Simulation summary

| crystal | symmetry | case | functional | remark | result |
|---|---|---|---|---|---|
| niobium-doped β-Ga₂O₃ (C2/m) at a doping level of 9.5×10²⁰ cm⁻³ (2.5% of the gallium sites) | - | neutral impurity under periodic boundary conditions, site surrounded by 6 O, site-symmetry group m (C_s), cell held at the undoped r2SCAN lattice, without spin-orbit coupling | r²SCAN | not checked against measurements; dopant states pin the Fermi level, so the carrier count is an estimate | mean energy of the lowest majority-spin Nb d level in the conduction band (above the valence band edge) 3.82 eV; bottom of the lowest majority-spin Nb d level in the conduction band (above the valence band edge) 3.81 eV; top of the lowest majority-spin Nb d level in the conduction band (above the valence band edge) 3.82 eV; filling of the lowest majority-spin Nb d level in the conduction band 23 %; share on Nb of the lowest majority-spin Nb d level in the conduction band 76 % |
| adsorbed Ta(CH₃)₂(NH₃)Cl₂ on ε-TaN(10-11) (N termination) | - | - | RPBE//rev-vdW-DF2 | the same calculation in rev-vdW-DF2 missed its lab check | formation energy (against Ta(s), CH4(g), HCl(g), NH3(g) and H2(g)) -2.16 eV |
| zinc-blende GeSi | F-43m, No. 216 | Cd replacing Ge | DD-RSH-CAM | a charge may not be stable | transition level above valence band (0/-1) 0.58 eV; transition level below conduction band (0/-1) 0.43 eV; transition level above valence band (-1/-2) 0.74 eV; transition level below conduction band (-1/-2) 0.27 eV |
| Re(0001) with 1.0 Br/nm² on the terrace | - | etch step *Re + *Br → ReBr(g) (the Re is an adatom, and takes Br from the terrace), 1.05 nm² supercell | r2SCAN+rVV10 | - | zero-point correction to the activation barrier -0.01 eV |
| bare Mo(110) surface | - | reaction Mo(NMe2)4 → Mo(NMe2)3* + NMe2* (Mo(NMe2)4 = tetrakis(dimethylamido)molybdenum), surface cell area 1.12 nm² | optB88-vdW//r2SCAN+rVV10 | not checked against measurements; other bonds change too | reaction energy (from the separated reactants to the adsorbed products) -4.69 eV |
| pristine Ru(0001) | - | ordered monolayer of the phosphonic acid C11H25O3P (R-PO(OH)2 → RPO3H* + ½ H2, R = undecyl), 2-molecule cell, 4.54 molecules/nm² | BEEF-vdW on rev-vdW-DF2 geometries | this kind of calculation missed its lab check; such changes were mostly too negative | change in work function on coating -2.38 eV |
| W (tungsten) | Im-3m, No. 229 | free-standing 1.12 nm thick (110) film, 5 monolayers | r²SCAN | - | density of states at the Fermi level 0.639 states/(eV atom) |
| Ca₃Pd | Pnma, No. 62 | r2SCAN-relaxed structure, c < a < b | LAK | - | product ρλ of resistivity and mean free path (constant mean free path, along a) 24.8 ×10⁻¹⁶ Ω m²; product ρλ of resistivity and mean free path (constant mean free path, along b) 31.6 ×10⁻¹⁶ Ω m²; product ρλ of resistivity and mean free path (constant mean free path, along c) 23.2 ×10⁻¹⁶ Ω m²; product ρλ of resistivity and mean free path (constant mean free path, from the conductivity's mean over directions) 26.1 ×10⁻¹⁶ Ω m² |
| the reaction CCCHCC* → CHCC* + C2* on Sc/Si-terminated ScSi(010) (axes c < a < b) | - | - | harmonic transition-state theory on rev-vdW-DF2 | this method missed its lab check on barriers; the program warned about an electronic state | log10 of the backward rate constant in s⁻¹ (300 °C, per site at unit coverages) 0.9 |
| elementary step Al(CH₃)I* + * → AlI* + CH₃* on Al-terminated Al₃Ta(110) | - | - | harmonic transition-state theory on RPBE//rev-vdW-DF2 | the surface itself rearranges; the saddle has no imaginary mode on a rigid slab | log10 of the backward rate constant in s⁻¹ (300 °C, per site at unit coverages) 9.5 |
| the gas-phase insertion WF6 + SiF2 → W(SiF3)F5 | - | - | r2SCAN-D4//ωB97X-D3(BJ) | the same calculation in ωB97M-V missed its lab check on transition metals' reaction enthalpies | reaction enthalpy at 298 K -111.4 kJ/mol |
| bare α-Al2O3(0001) | - | ordered monolayer of the sulfonic acid C18H38O3S (R-SO3H → RSO3* + H*, R = octadecyl, H* on a surface anion) | BEEF-vdW on rev-vdW-DF2 geometries | not checked against measurements; a small difference, which magnifies errors | reaction energy per added molecule (on going from 2.56 to 3.41 per nm², negative if favourable) -4.4 eV; reaction energy per added molecule (on going from 3.41 to 5.11 per nm², negative if favourable) -1.0 eV |
| otherwise hydrogen-covered silicon (001)-(2×1) surface | - | reaction SiH2CH3* + H* → SiH2* + CH4(g) (elimination from an adsorbed fragment; the group's CH3 leaves with the other site's H) at neighbouring atoms of two dimers in one row (Si-SiH2CH3 and Si-H), 2.36 nm² supercell | ωB97M-V//r2SCAN+rVV10 | not checked against measurements; the path's product lies well above the lowest | reverse barrier (from the adsorbed products) 0.49 eV |
| bixbyite indium oxide | - | C replacing O paired with C replacing O, global-minimum configuration found for each charge state | DD-r2SCAN | not checked against measurements | transition level above valence band (+4/+2) 1.78 eV; pressure coefficient of the transition level's height above the valence band (+4/+2) -35 meV/GPa; pressure coefficient of the transition level's depth below the conduction band (+4/+2) 71 meV/GPa |
| amorphous InGaZnO₄ (6.9 OH/nm²) | - | etch step *Zn + *OH + HF(g) + H2O(g) → *Zn-F + H2O(g) + H2O(g) (HF turning OH into H2O, with H2O as the proton's relay, with its F going to Zn), 1.16 nm² supercell | HSE06-D3(BJ)//r2SCAN+rVV10 | not checked against measurements; a better way to the gas may need less; one patch of a glass that a learned potential made; the surface is metastable, as it has a lower form | desorption energy of both gaseous products 2.28 eV |
| a free-standing (101) film of 8 cation layers cut from polar orthorhombic (Pca21) HfO2 | - | polar axis c, with 1 × (F⁻ added on the positive face and H⁺ added on the negative face) per 36 Å² cell | PBEsol on r2SCAN+rVV10 geometries | not checked against measurements; sensitive to the arrangement of H | vacuum level at the polarization's positive face minus that at its negative face 0.84 eV |
| α-cristobalite SiO2(101) with 4.9 single silanols per nm² | - | band of the bend of OH bonded to Si (mixed with the Si-O stretch of OH bonded to Si; one mode per cell) at the reacting site before the step O-HfCl3* + H2S → O-HfCl2(SH)* + HCl (earlier: HfCl4 binds at O-H and loses Cl as HCl), 1.6 nm² cell | r2SCAN+rVV10 | not checked against measurements | infrared intensity (per cell, field normal to the surface) 49 km/mol |
| bare CoSi₂(111) slab whose topmost trilayer is Si–Co–Si | - | Hf atom (bonded to 3 N and 5 C) of intact adsorbed HfCp(NMe2)3, areal coverage of 0.91 per square nanometer | r2SCAN+rVV10 | - | shortest bond length Hf-N 2.31 Å; longest bond length Hf-N 2.33 Å; shortest bond length Hf-C 2.63 Å; longest bond length Hf-C 2.71 Å; height above the adsorbate-free surface's top heavy atom 2.2 Å |
| InP (indium phosphide) | - | Li replacing In | r2SCAN+rVV10 with HSE06 band edges | a further charge may be stable | highest stable charge 0.00 e; lowest stable charge -2 e |
| gas-phase dissociative ionization e⁻ + Mo(C4H6)(CO) → Mo(CO)⁺ + 1,3-C4H6 + 2 e⁻ | - | ligand: butadiene | r2SCAN-D4//ωB97X-D3(BJ) | not checked against measurements | thermochemical threshold energy at 0 K 9.49 eV |
| 4H-SiC | P63mc | Sc on Si's site next to interstitial H, 4H polytype, charge -2, Cs symmetry, local vibrational mode: the 2nd highest of 3 | RPBE at r2SCAN's lattice | - | harmonic wavenumber (96-site cell, one k-point) 1303 cm-1 |
| gaseous AsBr | - | name: arsenic monobromide | ωB97X-D3(BJ) | - | Hirshfeld charge on the As atom 0.10 e; Hirshfeld charge on the Br atom -0.10 e; Hirshfeld spin population on the As atom 1.77; Hirshfeld spin population on the Br atom 0.23 |
| electron-impact dissociative attachment of PClBr₂ gas forming PClBr and Br⁻ | - | - | ωB97M-V//ωB97X-D3(BJ) | not checked against measurements | thermochemical threshold energy at 0 K -0.67 eV |
| wurtzite GaN with Zn on 12.5% of the cation sites and Si on 12.5% of the cation sites | - | stress-free, one quasi-random Ga36Zn6Si6N48 cell, uniform polarization reversal through the layered hexagonal structure | DFT-LDA | not checked against measurements | switching barrier 449.3 meV per formula unit; energy of the reversed state relative to the start, with the dopants left in place 1.1 meV per formula unit; spontaneous polarization (half the charge switched along c) 138.9 μC/cm² |
| bare TiSi₂ (C54) (001) | - | reaction [C2H3O2]* + Ru(tmm)(CO)3 → [C2H3O2]Ru(tmm)(CO)2* + CO (Ru(tmm)(CO)3 = tricarbonyl(trimethylenemethane)ruthenium) at a full inhibitor layer of acetic acid (bound by AcOH → C2H3O2* + H*; 3.2 per nm²), surface cell area 1.57 nm² | r2SCAN+rVV10 | the slab has a lower form | reacting Ru-O distance at the transition state 2.88 Å; reacting Ru-C distance at the transition state 3.02 Å |
| gas-phase reaction TiF3(OH) → TiF2(OH) + F | - | - | CCSD(T)//PBE0-D3(BJ) | - | bond dissociation enthalpy at 298 K 553.3 kJ/mol |
| ZnSe (zinc selenide) | F-43m, No. 216 | interstitial He at the intrinsic stacking fault on (111), net charge 0 e | HSE06 on r2SCAN geometries | not checked against measurements | segregation energy (on the lowest site in the fault, negative if bound) -0.140 eV |
| amorphous In-Ga-Zn-O (In:Ga:Zn = 3:1:1) | - | O atom (bonded to 4 In at 2.10 to 2.28 Å), quenched sample no. 2, free of defects | HSE06 on r2SCAN geometries | such values missed their lab check; a learned potential made the glass | quadrupole coupling C_Q of ¹⁷O 2.94 MHz |
| cleavage of the Ge–Si bond by HF in water for the GeHF₂-SiH₃ cluster model of SiGe | - | extra explicit H2O: 3, etchant: 1 mol/L, pathway: direct, no adduct | LC-ωPBE-D3(BJ)/SMD//B3LYP-D4 | this method missed its lab check | Gibbs energy of the reactant complex relative to the separated reactants (25 °C) 22.4 kJ/mol; Gibbs energy of the transition state relative to the separated reactants (Ge-F forms, Ge-Si breaks and 3 H transfers, 25 °C) 188.6 kJ/mol; Gibbs energy of the product complex relative to the separated reactants (25 °C) 4.9 kJ/mol |
| β-gallium oxide | C2/m, No. 12 | Ga vacancy defect paired with F replacing O, charge 0, spin 1, on the Ga site with 4 O at a mean 1.84 Å and the O site with 3 Ga at a mean 1.91 Å, about C1 symmetry, nucleus: O with 3 Ga at 1.87 to 2.01 Å, 3.18 Å from the atom with the most spin | r2SCAN on HSE06 geometries | the sign means little, as η is near 1 | quadrupole coupling eQVzz/h of ¹⁷O -5.05 MHz |
| AlN (aluminum nitride) | P6₃mc, No. 186 | interstitial Li at the prismatic stacking fault on (11-20), R = 1/2[1-101], q = +1 | PBEsol on r2SCAN geometries | not checked against measurements | segregation energy (on the lowest site in the fault, negative if bound) -1.110 eV |
| gaseous MnBr(CO)4 | - | name: bromotetracarbonylmanganese | B2GP-PLYP-D3(BJ)//ωB97X-D3(BJ) | not checked against measurements; spin-contaminated | vertical electron affinity 1.48 eV; adiabatic electron affinity 2.04 eV; anion vertical detachment energy 2.22 eV |